PBE gives Pb2HfTiO6 (Pmm2) (remark: doubtful) a mh* (harmonic average over directions) of 0.565 mₑ.
rVV10 predicts that Pb4S2TeSe (Pm) has a mh* (harmonic average over directions) of 0.221 mₑ, a Voigt–Reuss–Hill shear modulus of 16.37 GPa, a Young's modulus E in the Hill approximation of 42.83 GPa and an isotropic Poisson ratio (VRH) of 0.308.
PBE gives GeSi2O6 (C2) (+0.8% biaxial strain in the (001) plane) (remark: doubtful) a mh* (harmonic average over directions) of 3.528 mₑ.
r2SCAN+rVV10 gives Al2B4N3As3 (Amm2) a mh* (harmonic average over directions) of 0.570 mₑ.
PBE predicts that orthorhombic GeO8SiSn2 (Pmmm) has a mh* (harmonic average over directions) of 1.644 mₑ.
PBE gives orthorhombic HfTiO4 (hafnium titanate) (Pmmn) (P = 5 GPa) (remark: doubtful) a mh* (harmonic average over directions) of 1.153 mₑ.
r2SCAN gives tetragonal O6SnSr2Zr (I4/m) (P = 6 GPa) (remark: doubtful) a mh* (harmonic average over directions) of 2.367 mₑ.
PBE gives tetragonal O5SbTa (I4mm) (P = 5 GPa) (remark: doubtful) a mh* (harmonic average over directions) of 1.472 mₑ.
TPSS gives rhombohedral Li2O6PTa (R3) a mh* (harmonic average over directions) of 2.563 mₑ.
GLLB-SC gives trigonal Hf2S7Se3Zr3 (P3m1) a mh* (harmonic average over directions) of 0.401 mₑ.
PBE predicts that tetragonal AsMg2RbSe (I-4m2) (remark: doubtful) has a mh* (harmonic average over directions) of 0.945 mₑ.
RPBE predicts that tetragonal LaLiO6Ti2 (I-42m) (P = 4.5 GPa) (remark: doubtful) has a mh* (harmonic average over directions) of 2.435 mₑ.
r2SCAN gives monoclinic Al3In2N8Sc3 (Cm) a mh* (harmonic average over directions) of 0.526 mₑ.
r2SCAN+rVV10 gives monoclinic Ge3Si2Sn (Cc) a mh* (harmonic average over directions) of 0.127 mₑ.
vdW-DF gives trigonal Ga2InO6Y (P-3m1) a mh* (harmonic average over directions) of 1.950 mₑ.
PBE gives monoclinic GeHfO4 (P21/c) a mh* (harmonic average over directions) of 1.862 mₑ, a Voigt–Reuss–Hill shear modulus of 106.9 GPa, a Young's modulus E in the Hill approximation of 273.2 GPa, an isotropic Poisson ratio (VRH) of 0.277 and a polycrystalline P-wave velocity of 6.670 km/s.
r2SCAN gives rhombohedral Al4Bi3GaO12 (R3) a mh* (harmonic average over directions) of 2.708 mₑ.
PBEsol predicts that rhombohedral GaInO6Sc2 (R3) ((0001) biaxial strain, ε = +1.5%) (remark: doubtful) has a mh* (harmonic average over directions) of 2.394 mₑ.
r2SCAN predicts that Sc2InN3 (P-3m1) (-1% biaxial strain in the (10-10) plane) has a mh* (harmonic average over directions) of 0.430 mₑ, an elastic strain energy of 3.346 meV per atom and a ⟨σ∥⟩ (tension positive) of -4.644 GPa.
rSCAN predicts that tetragonal Ba2O6PbZr (P4/mmm) ((001) biaxial strain, ε = -1.2%) has a mh* (harmonic average over directions) of 0.566 mₑ.
GLLB-SC gives triclinic CdF12Pt2Zn (P-1) ((001) biaxial strain, ε = -4.5%) (remark: doubtful) a mh* (harmonic average over directions) of 4.616 mₑ.
LDA gives 24R-silicon carbide (+1.2% [0001]/[1-100] shear strain) a mh* (harmonic average over directions) of 0.710 mₑ, an elastic strain energy of 0.756 meV per atom and a shear stress of 1.975 GPa. Measurements on unstrained SiC (4H, P63mc) find a hole mass of 1 m_e (density-of-states).
PBE predicts that monoclinic B4CdLi8O12Sr (P2/m) (remark: doubtful) has a mh* (harmonic average over directions) of 7.016 mₑ.
LDA gives Sr2HfTiO6 (P4/mmm) (at 12 GPa) (remark: doubtful) a mh* (harmonic average over directions) of 1.141 mₑ.